| Crystal | Symmetry | System | Theory | Approximate Sc share of the projected DOS at the Fermi level [%] | Approximate Al share of the projected DOS at the Fermi level [%] | Approximate Si share of the projected DOS at the Fermi level [%] |
|---|---|---|---|---|---|---|
| scandium trialuminide (Al3Sc) | Pm-3m | Si randomly substituted for Al, concentration 4% on the aluminum sublattice, 2.9 per 100 sites overall | r²SCAN on PBEsol geometries | 69 | 28 | 2 |